DFT results

According to r2SCAN, MgPdPt4As in P4/mmm has a magnitude of the As quadrupole coupling constant of 27.4 MHz and a highest nuclear quadrupole resonance frequency of arsenic of 13.7 MHz.
At the r2SCAN level, HfTi6Sn6 in P6/mmm shows a magnitude of the Ti quadrupole coupling constant of 23.8 MHz and a highest nuclear quadrupole resonance frequency of titanium of 4.97 MHz.
At the r2SCAN level, BaSrAuGa in Amm2 shows a magnitude of the Sr quadrupole coupling constant of 26.3 MHz, a highest nuclear quadrupole resonance frequency of strontium of 4.31 MHz, a principal component of the electric field gradient at the gallium site of -4.78 ×10²¹ V/m², a η_Q(Ga) of 0.65, a magnitude of the Ga quadrupole coupling constant of 19.8 MHz and a highest nuclear quadrupole resonance frequency of gallium of 10.6 MHz.
At the r2SCAN level, SrIr4B4 in P4_2/n shows a magnitude of the B quadrupole coupling constant of 1.41 MHz and a highest nuclear quadrupole resonance frequency of boron of 0.758 MHz.
At the r2SCAN level, SrAg2AsS4 in I222 shows a magnitude of the S quadrupole coupling constant of 23.0 MHz and a highest nuclear quadrupole resonance frequency of sulfur of 12.1 MHz.
At the r2SCAN level, SrMgRhSn2 in P4/nmm shows a magnitude of the Mg quadrupole coupling constant of 2.32 MHz, a highest nuclear quadrupole resonance frequency of magnesium of 0.695 MHz, a principal component of the electric field gradient at the rhodium site of -2.11 ×10²¹ V/m² and a η_Q(Rh) of 0.00.
At the r2SCAN level, ScInTeO6 in P-31c shows a magnitude of the O quadrupole coupling constant of 7.19 MHz and a highest nuclear quadrupole resonance frequency of oxygen of 2.04 MHz.
At the r2SCAN level, Zr5RuSb3 in P6_3/mcm shows a magnitude of the Sb quadrupole coupling constant of 87.3 MHz and a highest nuclear quadrupole resonance frequency of antimony of 23.9 MHz.